Computed values

With HSE06 on r2SCAN geometries, we obtain for an O atom (bonded to 2 Ga and 1 Zn; 2.49 Å from the defect) at an O vacancy (charge 0; the missing O was bonded to 2 Ga and 2 Zn; nearest metals Ga at 1.4 Å, Zn at 1.6 Å, Zn at 2.3 Å, Ga at 2.4 Å and Zn at 3.5 Å) in InGaZnO₄ in the amorphous phase (remark: such values missed their lab check; a learned potential made the glass) a ¹⁷O NMR quadrupolar coupling parameter C_Q of 4.68 MHz.